At the r2SCAN+rVV10 level, BaCdTe2 in I4/mcm shows a net magnetization of 0.0 μB per atom. At the r2SCAN+rVV10 level, Li3AcBi2 in P-3m1 shows a net magnetization of 0.0 μB per atom.